Simulation summary

## non-polar orthorhombic (Pbcn) HfO2 with Ti on 6.25% of the cation sites, clamped to the polar phase's (001) plane at +1% biaxial strain, in its own lowest orientation, one quasi-random Hf30Ti2O64 cell
PBEsol results
remark: not checked against measurements
shortest edge of the pseudocubic cell: 5.049 Å
middle edge of the pseudocubic cell: 5.271 Å
longest edge of the pseudocubic cell: 5.551 Å

## AlN(0001) with 3/4 ML of F (1 ML = one per top-layer Al atom), Si atom (bonded to 3 C and N) of intact adsorbed SiMe3(NMe2), surface coverage 1.00 nm⁻²
HSE06 ΔSCF on r²SCAN+rVV10 geometries results
remark: its lab check passed, but had no case like this; the slab has an unscreened polarization field; the slab's own field lowers the top's lines by roughly 0.55 eV against the substrate's; a bond of the surface opens
core-level Si 2p3/2 binding energy (from the vacuum level of the adsorbate-free surface, calibrated to one measured line): 106.90 eV

## interstitial oxygen near the interface between amorphous La$_{2}$O$_{3}$ and the underlying amorphous SiO$_{2}$, d = 3.3 Å from interface 1 into a-La$_{2}$O$_{3}$, first shell: 3 La / 1 O (charge 0), 4 La (charge -2)
HSE06 results
remark: one site in one model; the defect moves or rebonds away from this site
net spin moment (charge state -1): 1 μB
length of the O atom's shortest bond, to La (charge state -1): 2.306 Å
intrinsic atomic orbital (IAO) charge of the O atom (charge state -1): -0.79 e
largest Hirshfeld spin of one atom, on O (charge state -1): 0.77 μB

## O atom adsorbed on Ru(0001) at a CH$_{2}$CHCH$_{2}$ precoverage of 2.9 nm⁻², 1.02 nm² of surface per periodic cell
rev-vdW-DF2 results
net Bader charge on the adsorbate: -0.89 e
work function change on adsorption: 0.16 eV
highest harmonic wavenumber of the adsorbate: 452 cm-1

## amorphous Ga-Zn oxide (Ga:Zn = 2:1), O atom (bonded to 2 Ga and 1 Zn; 2.95 Å from the defect) at an O vacancy holding two H (charge 0; as two H on metals; the missing O was bonded to 2 Ga and 1 Zn; nearest metals Ga at 1.7 Å, Ga at 1.9 Å, Zn at 2.0 Å, Zn at 3.0 Å and Ga at 3.1 Å)
r2SCAN results
remark: not checked against measurements; a learned potential made the glass; with the core hole its sign may differ
initial-state O 1s binding-energy shift (relative to its element's mean in the defect-free film): -0.04 eV
initial-state O 1s binding-energy shift (relative to the same atom without the defect): 0.02 eV

## ferroelectric Pca2_1 HfO$_{2}$(111) film sandwiched between Ru(0001) electrodes under short-circuit conditions, 6 cation planes thick, hcp Ru strained to fit the film, abrupt single-domain model, polarization counted from cubic fluorite, polarized from bottom to top, with one O vacancy just above cation plane 1 from the bottom (by its place in the cubic fluorite), on a site that is threefold in the bulk, one per 45 Å², neutral cell
r²SCAN+rVV10 results
remark: not checked against measurements; the vacancy moved to another sort of site, and these values are for that one
vacancy formation energy (relative to O2 at 0 K, uncorrected): 3.88 eV
number of electrons that the defect gives the bottom electrode's own atoms (Bader): 0.87
number of electrons that the defect gives the top electrode's own atoms (Bader): 0.01

## single platinum adatom at an A-type step, with its square microfacet, on Pd(111)
transition-state theory on RPBE with PBEsol's prefactor results
remark: the same calculation in r2SCAN+rVV10 missed its lab check on barriers; the adatom is metastable, as it's lower once it enters or rearranges the surface; the slab's magnetism may be an artefact
rate per path of hopping on the terrace (25 °C): 1.1e+10 s⁻¹
rate per path of hopping on the terrace (100 °C): 3.1e+10 s⁻¹

## amorphous oxide with a metal composition of In:Ga:Zn = 2:1:1, In atom (bonded to 6 O; 3.98 Å from the defect) at interstitial H (charge -1; as a hydroxyl; nearest metals Zn at 2.4 Å, Zn at 2.4 Å, Ga at 2.8 Å, In at 2.9 Å and Ga at 3.0 Å)
r2SCAN results
remark: such values missed their lab check, which had only other elements; a learned potential made the glass; it may ionize in a larger cell; metals trap two of the electrons, and in HSE06 such forms are almost never as stable as charge +1
quadrupole coupling C_Q of ¹¹⁵In: 237 MHz
field-gradient asymmetry η: 0.30

## Mo (Im$\bar{3}$m), cleavage along a (100) plane doped with Zn at Mo sites, Zn coverage 2.52 atoms nm⁻² or 1 per 4 primitive 1×1 cells, no net cell charge, cleavage through a 1.58 Å interlayer gap
r²SCAN+rVV10 on r²SCAN geometries results
remark: not checked against measurements; r2SCAN probably overstates the clean faces' magnetism
change in the rigid work of separation per Zn atom (from the pure crystal's): -2.26 eV
peak traction (in rigid separation, estimated at r2SCAN's peak opening): 40.9 GPa
relative change in the peak traction (from the pure crystal's, estimated at r2SCAN's peak opening): -8.3 %

## HfZrO4 (P-1), Re on Zr's site, an ordered alloy
G0W0@r²SCAN + r²SCAN relaxation energies results
remark: spin-orbit coupling matters here, and is left out; less sure for a partly filled d or f shell; an unsure finite-size correction; a charge may not be stable; the host's gap may be too narrow; not converged with the cell's size; not checked against measurements
transition level above valence band (-4/-5): 5.00 eV

## double-layer MoSSe with AbA BcB stacking order and Se-terminated outer surfaces (planes Se, Mo, S, S, Mo, Se), vertical pressure P$_{z}$ = 4 GPa, site labels in bottom-up order, uppercase anions
rev-vdW-DF2 results
remark: not checked against measurements
valence band maximum relative to the vacuum above: -4.604 eV
conduction band minimum relative to the vacuum above: -4.017 eV

## baddeleyite-type HfO$_{2}$, Y$_\text{Hf}$-W$_\text{Hf}$ complex, charge -1, spin 1, about C1 symmetry, nucleus: Y with 7 O at 2.17 to 2.36 Å, part of the defect, 3.31 Å from the atom with the most spin
PBEsol on HSE06 geometries results
remark: hardly checked against measurements for such a metal; the isotropic part lacks core polarization
isotropic ⁸⁹Y hyperfine coupling a: -1.61 MHz
axial ⁸⁹Y hyperfine coupling b (A∥ = a + 2b): -0.16 MHz

## TiN (Fm$\bar{3}$m), Y diffusion via vacancies, Ti-site substitutional–vacancy pair, vacancy also on the Ti site
RPBE on r²SCAN geometries results
remark: not checked against measurements
solute-vacancy binding energy (positive if they attract): 0.06 eV

## amorphous oxide with a metal composition of In:Ga:Zn = 5:1:3, O atom (bonded to 1 In and 3 Zn; 3.88 Å from the defect) at interstitial H (charge -1; as a hydroxyl; nearest metals In at 2.3 Å, Zn at 2.5 Å, In at 2.5 Å, In at 2.7 Å and Zn at 3.0 Å)
HSE06 on r²SCAN geometries results
remark: such values missed their lab check; a learned potential made the glass; metals trap two of the electrons, and in HSE06 such forms are almost never as stable as charge +1; includes a lasting rearrangement of the glass
quadrupole coupling C_Q of ¹⁷O: 3.72 MHz

## silicon (100)-(2×1) with a single chlorine on each dimer atom, etch step (*O)2(*SiCl)SiCl + Cl(g) → (*O)2SiCl2 + *SiCl• (Cl• breaking the Si-Si dimer bond; O inserted in two of its back bonds), simulation cell with a 1.18 nm² cross-section parallel to the surface
rev-vdW-DF2//r²SCAN+rVV10 results
remark: not checked against measurements; without the halogen atom's spin-orbit coupling
adsorption energy before reaction (negative if bound): -0.43 eV

## dissociation of adsorbed (CH3)2NNH2 into adsorbed N(CH3)2 and NH2 on Rh(111) with 1.9 cyclopentadienyl (Cp) per nm² already adsorbed, 1.57 nm² surface supercell
optB88-vdW//rev-vdW-DF2 results
remark: the same calculation in rev-vdW-DF2 missed its lab check on clean surfaces' barriers
activation barrier from the adsorbed reactant: 0.30 eV

## Ir (Fm$\bar{3}$m), manganese as a solute on the (111) face, unreconstructed stepped (332) surface, 12.5 Å wide terraces, close-packed B steps with triangular microfacets, one first-layer Ir at the step bottom replaced by Mn every 8.1 Å along the step
PBEsol results
magnetic moment of Mn: 2.8 μB

## amorphous oxide with a metal composition of In:Ga:Zn = 2:1:3, Zn atom (bonded to 4 O; 3.82 Å from the defect) at an O vacancy holding one H (charge +1; as H on metal; the missing O was bonded to 3 In; nearest metals In at 2.1 Å, In at 2.2 Å, In at 2.6 Å, Ga at 2.7 Å and Ga at 3.2 Å)
r2SCAN results
remark: such values missed their lab check; a learned potential made the glass
quadrupole coupling C_Q of ⁶⁷Zn: -16.9 MHz
field-gradient asymmetry η: 0.87

## α-cristobalite SiO2(101) with 4.9 single silanols per nm², reaction O-AlMe(OiPr)* + NH2 → O-AlMe(OCMe2)* + NH3 (hydrogen abstraction by a radical; following O-H* + AlMe2(OiPr) → O-AlMe(OiPr)* + CH4; the grafted Al is bonded to one O and one OH of the surface), 1.63 nm² cell
r²SCAN+rVV10 results
remark: the saddle may be that of another motion
N-H distance at the transition state (a bond that the reaction forms): 2.44 Å
C-H distance at the transition state (a bond that the reaction breaks): 1.12 Å

## amorphous HfF$_{4}$ model, reaction Hf(OCH3)2* + F* + Si(CH3)3(OCH3)(g) → Hf(OCH3)3* + SiF(CH3)3(g) at a top Hf atom (originally bonded to 6 F), simulation cell with a 1.39 nm² cross-section parallel to the surface
rev-vdW-DF2//r²SCAN+rVV10 results
remark: not checked against measurements; one site of one small amorphous model
reaction energy of the ligand's uptake: -0.24 eV

## rutile (TiO$_{2}$), Pd$_\text{Ti}$ center, charge +2, spin 1, about Cs symmetry, nucleus: Ti with 6 O at 1.82 to 2.18 Å, 2.18 Å from the atom with the most spin, mean of 2 alike
r²SCAN on HSE06 geometries results
remark: a lower, rearranged state exists
net spin on the atom (in its Voronoi cell): -0.018 electrons

## amorphous In-Ga-Zn oxide (In:Ga:Zn = 2:3:1), Ga atom (bonded to 4 O; 2.28 Å from the defect) at an O vacancy (charge +2; the missing O was bonded to 1 In, 2 Ga and 1 Zn; nearest metals Zn at 2.2 Å, Ga at 2.3 Å, Ga at 2.3 Å, In at 2.5 Å and Ga at 3.3 Å)
LAK on r²SCAN geometries results
remark: such values missed their lab check; a learned potential made the glass; includes a lasting rearrangement of the glass
quadrupole coupling C_Q of ⁷¹Ga: -16.7 MHz

## amorphous In-Zn oxide (In:Zn = 1:1), O atom (bonded to 4 In; 2.93 Å from the defect) at interstitial H (charge -1; as H on metal; nearest metals In at 1.8 Å, In at 2.7 Å, Zn at 2.9 Å, In at 2.9 Å and Zn at 3.5 Å)
r2SCAN results
remark: not checked against measurements; a learned potential made the glass; the structure isn't a minimum in HSE06; usually not the lowest form at this charge; without the cell's charged background, about 0.2 eV higher per unit of positive charge; with the core hole its sign may differ
initial-state O 1s binding-energy shift (relative to its element's mean in the defect-free film): -0.19 eV
initial-state O 1s binding-energy shift (relative to the same atom without the defect): -0.32 eV

## gaseous PtI3, name: platinum triiodide
binary-encounter-Bethe (BEB) theory on G0W0 levels//ωB97X-D3(BJ) results
remark: not checked against measurements
electron-impact ionization rate coefficient (Maxwellian electrons, kT = 2 eV): 1.4e-15 m³/s
electron-impact ionization rate coefficient (Maxwellian electrons, kT = 3 eV): 9.2e-15 m³/s
electron-impact ionization rate coefficient (Maxwellian electrons, kT = 5 eV): 4.9e-14 m³/s
electron-impact ionization rate coefficient (Maxwellian electrons, kT = 10 eV): 2.1e-13 m³/s

## non-crystalline In-Ga oxide of metal composition In:Ga = 2:1, O atom (neighbours In at 2.08 Å (which has 5 O), In at 2.15 Å (5 O), In at 2.24 Å (6 O)), quenched structure 4, no defects
LAK ΔSCF on r²SCAN geometries results
remark: not checked against measurements; a learned potential made the glass
core-level O 1s binding-energy shift (relative to its element's mean in the defect-free film): -0.53 eV

## [Ge(C$_{3}$H$_{4}$O$_{3}$)(OH)$_{3}$]⁻(aq), trigonal bipyramidal, singlet, ligand bound by 1 alcohol O and 1 carboxyl O; ligand, in any protonation state: L-lactate
ωB97M-V/SMD//B3LYP-D4 with no outer waters results
HOMO energy: -9.898 eV
LUMO energy (may be a diffuse state): 0.762 eV
continuum solvation energy: -268.3 kJ/mol
dipole moment (about the center of mass): 5.09 D

## bare Cu2O(111), reaction AlMe3 → AlMe2* + Me* (dissociative adsorption), calculated in a cell of 1.24 square nanometers
RPBE//r²SCAN+rVV10 results
remark: not checked against measurements; the reference surface relaxed to a lower form
reaction energy (from the separated reactants to the product): -0.92 eV

## diffusion of the pair of substitutional Cl and a vacancy on Si sites along the coincidence interface of tetragonal WSi2(110) with Ti-terminated TiN(111), 4:9 surface unit cells, twist angle 0.2°, in-plane strain in TiN of 1.2% and 0.4%
r2SCAN results
remark: this method missed its lab check; an idealized interface
segregation energy from the same defect in bulk WSi2 (negative if bound): -2.47 eV

## ZnSe (F-43m) with N on 3.12% of the Se sites (6.9×10²⁰ cm⁻³), periodic array of neutral dopants, at the undoped r2SCAN lattice, no spin-orbit coupling
HSE06 on r²SCAN geometries results
remark: not checked against measurements
Fermi level below the valence band edge (undoped host with as many holes in jellium): 0.151 eV

## clean monoclinic ZrO$_{2}$($\bar{1}$11) surface, surface O atom (bonded to H and 2 Zr; donating an H bond to S; 0.1 Å above the adsorbate-free surface's top heavy atom) beside reacted BuSH (split into C4H9S (on Zr) and H (on O)), surface coverage 0.75 nm⁻²
r²SCAN ΔSCF on r²SCAN+rVV10 geometries results
remark: its lab check passed, but had no case like this; other products may be lower
core-level O 1s binding energy (from the vacuum level of the adsorbate-free surface, calibrated to one measured line): 536.43 eV
core-level O 1s binding-energy shift (relative to the substrate's own line): 1.28 eV
initial-state part of the O 1s shift (relative to the substrate's own line): 0.33 eV
final-state (screening) part of the O 1s shift (relative to the substrate's own line): 0.95 eV

## amorphous InGaZnO$_{4}$ with a surface OH density of 6.9 nm⁻², gain peak (mostly the O-H stretch of OH bonded to Ga) in the infrared difference spectrum (after less before, reacting groups only, field normal to the surface, 20 cm-1 line width) of the step O-H* + SiMe3(NMe2) → O-SiMe3* + HNMe2, cell covering 1.2 square nanometres
r²SCAN+rVV10 results
remark: not checked against measurements; one small patch, and a learned potential made the glass; the product may have lower forms
infrared intensity gained (per cell, as that of one line of the same height): 2.0 km/mol

## amorphous In-Ga-Zn oxide (In:Ga:Zn = 5:1:6), O atom (bonded to 2 In and 1 Zn; 3.71 Å from the defect) at an O vacancy (charge 0; the missing O was bonded to 1 In and 3 Zn; nearest metals In at 1.8 Å, Zn at 1.9 Å, Zn at 2.1 Å, Zn at 2.7 Å and Zn at 3.7 Å)
r2SCAN results
remark: not checked against measurements; a learned potential made the glass; with the core hole its sign may differ
initial-state O 1s binding-energy shift (relative to its element's mean in the defect-free film): -0.29 eV
initial-state O 1s binding-energy shift (relative to the same atom without the defect): -0.25 eV